Calculated properties

hexagonal CdSe(10-10) slab, d_slab = 18.7 Å
functional: HSE06@PBE
calculated lowest direct bandgap: 1.750 eV
experiment: bulk CdSe (P63mc): band gap = 1.74 eV (300 K)

Sr6Ca3La5 (Pm)
functional: MS2
remark: doubtful: it includes the strain energy of another functional's geometry
ΔE_mix vs. R3m Sr3Ca4 and R3m Sr3La4: 63.68 meV atom⁻¹

BiSb3SeTe5 (Cm, monoclinic), nanosheet, 1-layer
functional: HSE06@PBE
calculated energy gap: 1.04 eV

Ge4Se3S, nanosheet
functional: HSEsol
remark: doubtful: it includes the strain energy of another functional's geometry
mixing energy relative to isostructural GeSe and GeS sheets: 4.070 meV atom⁻¹

NbVCN(11-20) slab (P3m1, trigonal), d_slab = 5.8 Å
functional: PBEsol
average nearest-neighbor distance: 1.984 Å
slab thickness d between the centres of the outermost atoms: 4.320 Å
minimum interatomic distance: 1.879 Å

TiBaO3 (Amm2, orthorhombic), P_O center (next to 2 Ti), sublattice concentration 1/18
functional: PBE
M_tot per cell: 1 Bohr magnetons
maximum site-projected spin moment: 0.371 Bohr magnetons

RuCuAl4 (I422), (100) surface, 8.9 Å film
functional: vdW-DF-C09
remark: doubtful: it includes the strain energy of another functional's geometry
surface formation energy: 2.05 J/m²

AlYO3(11-20) slab (R-3c, rhombohedral), d_slab = 10.6 Å
functional: HSE06@PBE
EA: 2.12 eV